Q: What does r2SCAN with semicore states give for an O atom (bonded to 1 In, 2 Ga and 1 Zn at 1.89 to 2.27 Å) in amorphous mixed oxide of indium, gallium and zinc in the atomic proportions 1:4:1 (melt-quench model no. 5, without defects) (remark: such values missed their lab check; a learned potential made the glass)?
A: The ¹⁷O QCC (C_Q) is -1.73 MHz.

Q: What does transition-state theory on r2SCAN+rVV10 give for the etch step (*N)2(*NH)SiH + H2O(g) → (*N)2SiH(OH)···*NH2 (H2O adding across the Si-N back bond (to *NH)) on β-phase Si3N4(0001) with 6.0 Si-H and 6.0 NH per square nanometre (1.50 nm² surface cell) (remark: this method missed its lab check on barriers)?
A: The common logarithm of the rate in s⁻¹ per empty site for crossing the barrier from the gas at 1 Torr and 25 °C is -17.2, the common logarithm of the rate in s⁻¹ per empty site for crossing the barrier from the gas at 1 Torr and 250 °C is -9.1, the common logarithm of the rate in s⁻¹ per empty site for crossing the barrier from the gas at 1 Torr and 600 °C is -4.7, the base-10 logarithm of the first-order rate constant in s⁻¹ for reaction of the adsorbed reactant at 25 °C is -13.1, the base-10 logarithm of the first-order rate constant in s⁻¹ for reaction of the adsorbed reactant at 250 °C is -2.5 and the base-10 logarithm of the first-order rate constant in s⁻¹ for reaction of the adsorbed reactant at 600 °C is 3.1.

Q: What does r2SCAN molecular dynamics give for one impact of a neutral 35 eV Ar atom on amorphous SiO2 with fluorine, reconstructed (incident along the normal, aimed at a point 0.1 Å from the highest atom, which is F, on a line that passes 0.10 Å from F 0.8 Å above the top and 1.02 Å from Si 0.4 Å below the top, slab at 0 K) (remark: the total energy wasn't well conserved; the slab is thin for this impact; one trajectory, not a mean; a learned potential made the glass)?
A: The E_kin of the remaining atoms at the final time step (864 fs) is 2.53 eV, the potential energy change at the end of the simulation (864 fs) is 6.73 eV and the energy transferred to the surrounding solid, modelled by damping, over the full 864 fs trajectory is 26.82 eV.

Q: What does ωB97X-D3(BJ) give for MoO2Br2 + CH3SH → MoO2(CH3S)Br + HBr (gas-phase protonolysis)?
A: The r(Mo–S) for the bond formed in the first product is 2.28 angstrom, the Mayer bond order of the new Mo-S bond in the first product is 1.19, the Hirshfeld partial charge on the Mo atom of the first product is 0.80 e, the new H–Br bond length in the second product is 1.42 angstrom and the Mayer bond order between the newly bonded H and Br atoms in the second product is 0.99.

Q: What does HSE06 on r2SCAN geometries give for an O atom (bonded to 1 In and 2 Ga; 3.61 Å from the defect) at interstitial H (charge -1; as a hydroxyl; nearest metals Ga at 2.3 Å, Ga at 2.6 Å, In at 2.6 Å, Ga at 2.6 Å and In at 2.7 Å) in amorphous oxide of In and Ga in the atomic ratio 1:1 (remark: such values missed their lab check; a learned potential made the glass; metals trap two of the electrons, and in HSE06 such forms are almost never as stable as charge +1; includes a lasting rearrangement of the glass)?
A: The ¹⁷O QCC (C_Q) is 4.44 MHz.

Task: estimate the ωB97M-V//ωB97X-D3(BJ) result for the gas-phase dissociative ionization e⁻ + MnCp(CO)2(N2) → MnCp(CO)2 + N2⁺ + 2 e⁻ (remark: the double hybrid and the other functionals disagree; a ground state's spin is unsure).
Answer: 0 K thermochemical limit for the reaction 16.74 eV

Task: estimate the r2SCAN with HSE06 band edges result for Y replacing Al (Y_Al) in rhombohedral AlLaO3 (each chemical potential set to the energy per atom of the pure element) (remark: not checked against measurements).
Answer: formation energy (EF = Eg/2) 1.85 eV and stable charge state q at midgap EF 0.00 e

Q: What does PBEsol give for Al diffusion along the coincidence interface of Cu(111) with bcc Ta(110) (near-coincidence match 14:10, rotated through 10.2°, Ta layer strained in plane by 3.1% and -2.7%) (remark: the same calculation in r2SCAN missed its lab check; an idealized interface; may depend on the cell's width)?
A: The Arrhenius activation energy for diffusion along [-101], including any point-defect formation term is 1.62 eV, the Arrhenius activation energy for diffusion along [1-21], including any point-defect formation term is 1.62 eV, the activation energy in the easiest direction minus the bulk value is -0.36 eV and the lowest grain-boundary diffusion activation energy relative to bulk, including the segregation energy is -0.40 eV.

Task: estimate the r2SCAN result for a Ga atom (bonded to 4 O; 2.86 Å from the defect) at interstitial H (charge -1; as H on metal; nearest metals Zn at 1.7 Å, Zn at 1.7 Å, Ga at 2.9 Å, Zn at 3.2 Å and Zn at 3.2 Å) in amorphous oxide of Ga and Zn in the atomic ratio 1:5 (remark: not checked against measurements; a learned potential made the glass; usually not the lowest form at this charge; without the cell's charged background, about 0.2 eV higher per unit of positive charge; with the core hole its sign may differ).
Answer: Ga 1s XPS binding energy shift (initial-state approximation) referenced to the mean of all Ga sites in the defect-free film -0.50 eV and initial-state chemical shift of the Ga 1s XPS binding energy from the same atom's defect-free value -0.34 eV

Task: estimate the PBEsol result for zinc blende Zn0.67Mg0.33O with Zr on 4.17% of the cation sites and compensating vacancies on 4.17% of the cation sites (stress-free, one quasi-random Zn28Mg16Zr2O48 cell) (remark: not checked against measurements).
Answer: energy relative to the wurtzite-type (B4) structure 33.5 meV per formula unit

Q: What does r2SCAN give for W-site Co at the symmetric tilt grain boundary with (112) boundary plane and [1-10] tilt axis in C11b WSi2 (site of lowest segregation energy, one solute atom per 0.82 nm²)?
A: The d_min(Co-Si) at the Co solute is 2.33 angstrom, the d_min(Co-W) at the Co solute is 2.98 angstrom, the Q_Bader(Co solute) is -0.29 e, the Hirshfeld magnetic moment of the Co solute is 0.00 Bohr magnetons and the site volume of the Co solute from Voronoi tessellation is 13.0 Å^3.

Task: estimate the transition-state theory on HSE06//r2SCAN+rVV10 with r2SCAN+rVV10's prefactor result for a single Zn adatom on monolayer 1T-SnS2 (remark: the same calculation in r2SCAN+rVV10 missed its lab check on barriers).
Answer: rate constant k_hop(25 °C) per path, easiest direction 5.8e-06 s⁻¹, rate constant k_hop(100 °C) per path, easiest direction 0.024 s⁻¹, rate constant k_hop(250 °C) per path, easiest direction 320 s⁻¹ and rate constant k_hop(400 °C) per path, easiest direction 63000 s⁻¹

Task: estimate the HSE06 ΔSCF on r2SCAN+rVV10 geometries result for a C atom (in C9H24N3Ti; bonded to 3 H and C; one of 3 alike) of the adsorbed product of the step O-H* + Ti(NEtMe)4 → O-Ti(NEtMe)3* + HNEtMe on hydroxyl-covered anatase TiO2(001) with a terminal OH density of 4.7 × 10¹⁴ cm⁻² (at a coverage of 0.78/nm²) (remark: not checked against measurements; the real surface's full reconstruction is left out; the product may have lower forms).
Answer: core-level C 1s binding-energy shift (relative to C bonded to 3 H and C in gaseous Ti(NEtMe)4) -0.19 eV

Q: What does B3LYP-D4/C-PCM give for TS3 of the aqueous SiF3-NHSiH3 + H3PO4 reaction (Si–N cleavage, cluster model of SiN_x) (4 further explicit waters, etchant at 1 mol/L, associative path; at this point: Si-O forms)?
A: The r(Si–N_leaving) is 1.923 angstrom, the magnitude of the imaginary frequency ν‡ is 80 cm-1, the bond-forming Si–O distance is 2.866 angstrom and the angle between the forming bond and the leaving-group bond is 88 degrees.

Q: What does rev-vdW-DF2//r2SCAN+rVV10 give for SiH2Cl2 on the clean rutile GeO2(110) surface (molecular adsorption, coverage 0.93 nm⁻²) (remark: not checked against measurements; depends on the slab's thickness; at best metastable, as a reacted form is lower in r2SCAN+rVV10)?
A: The Ead (negative values indicate attraction to the surface) is -0.69 eV.

Q: What does HSE06 give for a Ca–vacancy defect pair (Ca_Al–V_Al) in w-AlN (total spin moment of 1 μB in the -1 charge state and 2 μB in the -2 charge state, with a metastable structure in the -1 charge state) (remark: may be a broken-symmetry spin state; the pair isn't bound at some charges)?
A: The ΔQ (-1/-2) is 1.36 amu^½ Å and the largest shift in atomic position between the relaxed -1 and -2 charge states is 0.12 angstrom.